First-principles data

Within r2SCAN, PtLaGe2 [#63] is found to have a ⟨q_Bader⟩(La) of 1.59 e, a ⟨q_Bader⟩(Pt) of -1.27 e and a ⟨q_Bader⟩(Ge) of -0.16 e.
lithium niobate [#12] was studied in r2SCAN, where its ⟨q_Bader⟩(Li) equals 0.92 e, its ⟨q_Bader⟩(Nb) equals 2.84 e and its ⟨q_Bader⟩(O) equals -1.25 e.